formula; space group; theory; compression modulus [GPa]
Cs2SrSn2Se4; C2/m, #12; DFT-PBEsol; 22
BaCaHgSb2; Cmc2_1, #36; SevenNet-0 (machine-learned potential); 30
Ag2ThBr6; P-31m; HSE06+D3(BJ); 19
TiNbAl2; Pmn2_1, #31; HSE12s; 144
Ag2S (silver sulfide); Cmcm, #63; DFT-PBEsol; 33
Rh4Ga3Ge; P4/mmm, #123; DFT (r2SCAN); 205
Cd4HgSSeTe3; Cm, #8; SevenNet-0 (machine-learned potential); 35
CdPbSSe; P-6m2, #187; DFT (LDA); 71
SrAg2Ga; R-3m, #166; DFT-PBEsol; 48
Al4PAs2Sb; R3m, #160; SOGGA; 70
TaAgPd; Ama2, #40; hybrid DFT (HSE06); 191
ZnTiO3; Cmc21; SevenNet-0+D3(BJ) (machine-learned potential); 149
Cr3ReFe2Al2; Fmmm, #69; DFT-PBEsol; 250
LaPt2Zn3; P6/mmm, #191; DFT-PBEsol; 128
Ba4Hf3TiO12; Amm2, #38; MACE-MPA-0 (machine-learned potential); 145
HfRuRhAl; F-43m, #216; DFT (r2SCAN); 217